Simulation summary

CdSb2 (space group Pna21) / r2SCAN and r2SCAN+rVV10 / highest linear electro-optical (Pockels) coefficient 2.93 pm/V / maximum electro-optic figure of merit n³r 127 pm/V / highest n³r normalized by the relative permittivity in the field direction 9.32 pm/V
InGa2N3 (space group Cc) / r²SCAN / highest linear electro-optical (Pockels) coefficient 1.51 pm/V / maximum electro-optic figure of merit n³r 24.1 pm/V / highest n³r normalized by the relative permittivity in the field direction 2.12 pm/V
ordered AgGa0.5Al0.5Te2 (space group I-4) / r2SCAN and r2SCAN+rVV10 / highest linear electro-optical (Pockels) coefficient 6.59 pm/V / maximum electro-optic figure of merit n³r 169 pm/V / highest n³r normalized by the relative permittivity in the field direction 15.9 pm/V
boron nitride (BN) (space group Fmm2) / r2SCAN and r2SCAN+rVV10 / highest linear electro-optical (Pockels) coefficient 4.20 pm/V / maximum electro-optic figure of merit n³r 39.9 pm/V / highest n³r normalized by the relative permittivity in the field direction 6.39 pm/V
ZnAl2Se2S2 (space group C2) / r²SCAN / highest linear electro-optical (Pockels) coefficient 2.06 pm/V / maximum electro-optic figure of merit n³r 24.6 pm/V / highest n³r normalized by the relative permittivity in the field direction 3.04 pm/V
niobium oxytrichloride (NbOCl3) (space group P-421m) / r2SCAN and r2SCAN+rVV10 / highest linear electro-optical (Pockels) coefficient 0.64 pm/V / maximum electro-optic figure of merit n³r 4.68 pm/V / highest n³r normalized by the relative permittivity in the field direction 0.71 pm/V
Mg2AlVO6 (space group R3) / r²SCAN / highest linear electro-optical (Pockels) coefficient 14.7 pm/V / maximum electro-optic figure of merit n³r 159 pm/V / highest n³r normalized by the relative permittivity in the field direction 7.17 pm/V
In7RhGeO8 (space group F-43m) / r²SCAN / highest linear electro-optical (Pockels) coefficient 5.94 pm/V / maximum electro-optic figure of merit n³r 104 pm/V / highest n³r normalized by the relative permittivity in the field direction 6.28 pm/V / n 2.593
selenium dioxide (SeO2) (space group Cc) / r2SCAN and r2SCAN+rVV10 / highest linear electro-optical (Pockels) coefficient 13.2 pm/V / maximum electro-optic figure of merit n³r 96.6 pm/V / highest n³r normalized by the relative permittivity in the field direction 10.6 pm/V
La3AuGeS7 (space group P63) / r²SCAN / highest linear electro-optical (Pockels) coefficient 0.94 pm/V / maximum electro-optic figure of merit n³r 17.2 pm/V / highest n³r normalized by the relative permittivity in the field direction 1.09 pm/V
LaRhTe (space group F-43m) / r2SCAN and r2SCAN+rVV10 / highest linear electro-optical (Pockels) coefficient 2.12 pm/V / maximum electro-optic figure of merit n³r 121 pm/V / highest n³r normalized by the relative permittivity in the field direction 5.49 pm/V / n 3.855
CTAS (CTAS) / r²SCAN / highest linear electro-optical (Pockels) coefficient 0.96 pm/V / maximum electro-optic figure of merit n³r 5.10 pm/V / highest n³r normalized by the relative permittivity in the field direction 0.37 pm/V
ordered ZnSn0.5Si0.5P2 (space group I-4) / r²SCAN / highest linear electro-optical (Pockels) coefficient 2.73 pm/V / maximum electro-optic figure of merit n³r 86.1 pm/V / highest n³r normalized by the relative permittivity in the field direction 7.10 pm/V
CdAsP (space group I212121) / r²SCAN / highest linear electro-optical (Pockels) coefficient 0.56 pm/V / maximum electro-optic figure of merit n³r 20.3 pm/V / highest n³r normalized by the relative permittivity in the field direction 1.19 pm/V
AgGaSnSe4 (space group I-4) / r2SCAN and r2SCAN+rVV10 / highest linear electro-optical (Pockels) coefficient 6.73 pm/V / maximum electro-optic figure of merit n³r 143 pm/V / highest n³r normalized by the relative permittivity in the field direction 13.9 pm/V
BaTaNbS6 (space group P3) / r2SCAN and r2SCAN+rVV10 / highest linear electro-optical (Pockels) coefficient 12.6 pm/V / maximum electro-optic figure of merit n³r 184 pm/V / highest n³r normalized by the relative permittivity in the field direction 12.4 pm/V
MgHgZn2Se4 (space group I-42m) / r2SCAN and r2SCAN+rVV10 / highest linear electro-optical (Pockels) coefficient 5.66 pm/V / maximum electro-optic figure of merit n³r 93.6 pm/V / highest n³r normalized by the relative permittivity in the field direction 8.72 pm/V
beta-cadmium diphosphide / r²SCAN / highest linear electro-optical (Pockels) coefficient 0.09 pm/V / maximum electro-optic figure of merit n³r 2.41 pm/V / highest n³r normalized by the relative permittivity in the field direction 0.22 pm/V
La2MgO2Se2 (space group P-4m2) / r²SCAN / highest linear electro-optical (Pockels) coefficient 0.12 pm/V / maximum electro-optic figure of merit n³r 1.40 pm/V / highest n³r normalized by the relative permittivity in the field direction 0.08 pm/V
2H ε-gallium selenide / r2SCAN and r2SCAN+rVV10 / highest linear electro-optical (Pockels) coefficient 2.17 pm/V / maximum electro-optic figure of merit n³r 43.9 pm/V / highest n³r normalized by the relative permittivity in the field direction 4.22 pm/V
GaGeAsS (space group P3m1) / r2SCAN and r2SCAN+rVV10 / highest linear electro-optical (Pockels) coefficient 1.77 pm/V / maximum electro-optic figure of merit n³r 38.8 pm/V / highest n³r normalized by the relative permittivity in the field direction 4.32 pm/V
fresnoite (Ba2TiSi2O8) / r²SCAN / highest linear electro-optical (Pockels) coefficient 4.85 pm/V / maximum electro-optic figure of merit n³r 27.1 pm/V / highest n³r normalized by the relative permittivity in the field direction 2.08 pm/V
MgGaF5 (space group C2221) / r²SCAN / highest linear electro-optical (Pockels) coefficient 0.56 pm/V / maximum electro-optic figure of merit n³r 1.73 pm/V / highest n³r normalized by the relative permittivity in the field direction 0.27 pm/V
CaYAsSe (space group R3m) / r2SCAN and r2SCAN+rVV10 / highest linear electro-optical (Pockels) coefficient 1.83 pm/V / maximum electro-optic figure of merit n³r 46.4 pm/V / highest n³r normalized by the relative permittivity in the field direction 2.86 pm/V